aluminum tin oxide (Al2SnO5) (Cmcm, no. 63)
functional: r2SCAN
shear modulus of elasticity: 86 GPa
elastic modulus: 223 GPa